Computed values

TaRuO4 [Cmmm, orthorhombic], using the TaNbO4 cell parameters
functional: DFT (PBE)
N(E) within ~0.2 eV of EF: 0.579 states/eV per atom

Ni3Cu3Sn2 [R-3m, rhombohedral]
functional: DFT (PBEsol)
N(E) within ~0.2 eV of EF: 0.413 states/eV per atom